Simulation summary

At the r²SCAN level, S substituting for B in AlB2-type YB2 in P6/mmm (1 in 16) (remark: doubtful) shows an energy of substitution of -0.73 eV.
According to r²SCAN, a Hg-on-In substitution (HgIn) in indium scandium aluminum nitride (In3ScAl2N6) in P31m, trigonal (site fraction 1/9) has an energy of substitution of 3.77 eV.